Computed values

* monoclinic GaIn₃N₆Sc₂ [#8], biaxially strained by -3% in the (100) plane, cell otherwise fixed: DFT (PBE) calculated minimum direct energy gap 1.691 eV
* trigonal Ga₂InO₆Y [#164], biaxially strained by +3% in the (0001) plane, cell otherwise fixed: HSE06@PBE calculated minimum direct energy gap 3.264 eV